Calculated properties

## IrNi (No. 123)
r²SCAN results
V/N: 12.5 Å^3/atom